We ran r²SCAN+rVV10 with HSE06 band edges on Cu(100) [Fm-3m] deposited on GaF<sub>3</sub>(01-12) [R-3c] (remark: this method failed a lab check: a barrier's change between two metals on one substrate) and found that its electron barrier height is 0.424 eV and its hole barrier height is 7.34 eV.